DFT results

At the r2SCAN+rVV10//rev-vdW-DF2 level, the reaction Al(CH3O)Cl* → AlCl* + CH3O* on Al-terminated Al3Ta(110) (remark: the same calculation in rev-vdW-DF2 missed its lab check; the saddle has no imaginary mode on a rigid slab; the top lies below the separated reactants or products) shows a barrier height from the adsorbed reactant to the transition state of 0.83 eV.

At the RPBE//rev-vdW-DF2 level, the dissociation step *Ru(CO)₂ → *Ru(CO) + *CO on the (101̄1) facet of Ru shows a barrier height from the adsorbed reactant to the transition state of 0.25 eV.

According to optB88-vdW//rev-vdW-DF2, the splitting of surface-bound ZnCl into adsorbed zinc and chlorine atoms on W(110) (remark: the same calculation in rev-vdW-DF2 missed its lab check; the saddle is mainly another motion than the bond's breaking) has a barrier height from the adsorbed reactant to the transition state of 0.02 eV.

At the RPBE//rev-vdW-DF2 level, the elementary step MoO₂F* + * → MoO₂* + F* on Mo(111) (remark: the saddle has no imaginary mode on a rigid slab) shows a barrier height from the adsorbed reactant to the transition state of 0.18 eV.